Computed values

Within v2-sregTM, the AuY$_{2}$Si$_{2}$ (100) surface in P4/mbm, No. 127 (slab thickness = 6.8 Å) is found to have an electron work function of 3.20 eV.
Within r2SCAN meta-GGA, Ga substituting for Sn (next to 3 Ge and 1 Sn) in Sn5SiGe6 in P1 (1 in 10) is found to have an a-axis lattice constant of 4.216 Å, a unit-cell edge length b of 7.362 Å, a unit-cell edge length c of 11.28 Å, a doped-site bond distance d$_{avg}$, averaged over the 4 nearest neighbours of 2.502 Å and an atomic volume change ΔΩ/Ω$_{0}$ of -2.146 %.
W$_{4}$S$_{4}$TeSe$_{3}$ in Cm, No. 8 was studied in rev-vdW-DF2, where its energy of mixing ΔE$_{mix}$ (reference states: WSSe and WSTe, both in space group P-6m2) equals 1.016 meV atom⁻¹.
Within r²SCAN+rVV10, Pb substituting for In in AgInTe2 in Pna21 (1 in 8) is found to have a net μ$_{spin}$ per cell of 0.980 μB and a maximum site-projected spin moment of 0.135 μB.
The (010) surface of Cu2AsSe2S in Cmc21 (3.7 Å film) was studied in r²SCAN+rVV10, where its electron work function equals 5.55 eV.
Within r2SCAN meta-GGA, AuAg$_{3}$GeSb$_{3}$ in P4/mmm, No. 123 (remark: doubtful: the cell and its end members may not have kept one structure) is found to have an energy of mixing ΔE$_{mix}$ (reference states: Au$_{4}$GeSb$_{3}$ and Ag$_{4}$GeSb$_{3}$, both in space group Pm-3m) of 3.837 meV atom⁻¹.
The (11-20) surface of FeIr2Pd in R-3m (6.7 Å film) was studied in HSE06 hybrid DFT (remark: doubtful), where its electron work function equals 4.56 eV.
Within DFT-LDA, neutral interstitial Ag in AgCa$_{2}$LiCl$_{6}$ in R3, No. 146 (relative to the pure elements, supercell of 30 atoms) (remark: doubtful: it includes the strain energy of another functional's geometry) is found to have an E$_{f}$ of 2.54 eV.
Within PBEsol+SOC, the L10 NiFe (110) surface (slab thickness = 7.0 Å) is found to have a mean density of states in a window of roughly ±0.2 eV centred on E$_{F}$ of 1.032 states/eV per atom, a maximum site-projected spin moment of 2.889 μB and a highest atom-resolved orbital moment m$_{L}$ in absolute value of 0.073 μB.
YLaSi$_{2}$ in Amm2, No. 38 was studied in rMS-RPBEl, where its atomic volume equals 23.9 Å³/atom.
Within HSE06 hybrid DFT, a neutral Si-on-Ni antisite in ScRuNiSi2 in I-4m2 (25-atom cell) is found to have a mean density of states in a window of roughly ±0.4 eV centred on E$_{F}$ of 0.342 states/eV per atom.
Within r2SCAN meta-GGA, a Ga-on-Si substitution in Cu$_{2}$SiSe$_{3}$ in Cmc2$_{1}$, No. 36 (1-in-6 replacement) is found to have a ΔE$_{sub}$ of -0.66 eV.
A neutral He interstitial in SrPdZnGe2 in I-4m2 (25-atom cell, from the pure elements) was studied in HSE06 hybrid DFT (remark: doubtful: it includes the strain energy of another functional's geometry), where its E$_{f}$ equals 1.74 eV.
Within r2SCAN meta-GGA, a sheet of Ti$_{2}$HfTe$_{6}$ (remark: doubtful) is found to have a maximum site-projected spin moment of 0.064 μB.
The (010) surface of W3Mo2 in Fmmm (6.7 Å film) was studied in r2SCAN meta-GGA, where its electron work function equals 4.85 eV.
the Sc$_{2}$SbTe (11-20) surface in R-3m, No. 166 (slab thickness = 6.2 Å) was studied in DFT-LDA, where its mean density of states in a window of roughly ±0.2 eV centred on E$_{F}$ equals 0.614 states/eV per atom.
Within DFT (PBEsol), a S-on-O substitution (next to 4 Ca) in Ru$_{2}$Ca$_{2}$O$_{7}$ in I4$_{1}$/amd, No. 141 (1-in-28 replacement) is found to have a mean density of states in a window of roughly ±0.4 eV centred on E$_{F}$ of 0.559 states/eV per atom.
Within r2SCAN meta-GGA, the (10-10) surface of Fe2CoNi3 in P-3m1 (6.4 Å film) is found to have a magnetic moment per atom of 1.63 μB per atom.
Ni$_{2}$NbTe$_{2}$Se in P2$_{1}$/m, No. 11 was studied in HSE06+D3(BJ), where its calculated energy band gap equals 0.00 eV.
Within r2SCAN meta-GGA, a Nb-on-W substitution in tungsten hemiboride in I4/mcm, No. 140 (1-in-16 replacement) is found to have an a-axis lattice constant of 5.572 Å, a unit-cell edge length c of 4.772 Å, a doped-site bond distance d$_{avg}$, averaged over the 15 nearest neighbours of 2.781 Å and an atomic volume change ΔΩ/Ω$_{0}$ of 0.665 %.
PtCuNi$_{2}$Co in C2, No. 5 was studied in EAM (force field), where its atomic volume equals 11.5 Å³/atom.
The (001) surface of FeCo3Ge in Cmcm (4.0 Å film) was studied in MS-B86bl (remark: doubtful), where its spin polarization near the Fermi level equals -32.17 %.
Within r2SCAN meta-GGA, a neutral Sc-on-Ir antisite in Ir$_{3}$Sc$_{3}$Ge$_{2}$Si in P31m, No. 157 (27-atom supercell) is found to have a mean outward displacement of first-shell atoms from the defect site of 0.066 Å and a largest host-atom relaxation distance of 0.321 Å.
A Zn-on-Ni substitution in O1-nickel(IV) oxide in P-3m1, No. 164 (16.7% Zn doping) was studied in r²SCAN+rVV10, where its net μ$_{spin}$ per cell equals 2 μB and its maximum site-projected spin moment equals 0.273 μB.